Calculated properties

| Formula | Space group | System | Functional | Result |
|---|---|---|---|---|
| Nb4Rh | I4/m | - | HSE06 | softest optical mode frequency at q = 0 (negative if unstable) 129.7 cm⁻¹ |
| TiCuSiP | P4/nmm | - | r2SCAN+rVV10 | heat of formation -0.6 eV atom⁻¹ |
| Sc6SiGeC2 | Fm-3m | -0.8% biaxial strain in the (001) plane | r²SCAN | volume per atom 17 Å^3/atom |
| Li₂ClI | I4̄2d | (001)-plane biaxial strain: +1.5% | vdW-DF3-opt1 | calculated bandgap 4.4 eV |